According to r²SCAN, I at an interstitial site in ruthenium monoaluminide (RuAl) [Pm-3m] (I on the Al site with the host atom pushed off it, p(I2) = 1 bar, assuming no compound formation) (remark: not checked against measurements; the lowest interstitial has a host atom off its site, which may take a high barrier to reach; the small cell strains the interstitial, raising its energy) has a log10 of the iodine solubility (atoms per host atom) at 100 °C of -117.1, a log10 of the iodine solubility (atoms per host atom) at 400 °C of -66.7 and a log10 of the iodine solubility (atoms per host atom) at 800 °C of -43.3.

At the r2SCAN+rVV10 on rescaled r2SCAN geometries level, I at an interstitial site in nickel monoaluminide (NiAl) [Pm-3m] (I on the Al site with the host atom pushed off it, p(I2) = 1 bar, assuming no compound formation) (remark: not checked against measurements; the lowest interstitial has a host atom off its site, which may take a high barrier to reach; the small cell strains the interstitial, raising its energy) shows a log10 of the iodine solubility (atoms per host atom) at 100 °C of -136.3, a log10 of the iodine solubility (atoms per host atom) at 400 °C of -77.0 and a log10 of the iodine solubility (atoms per host atom) at 800 °C of -49.4.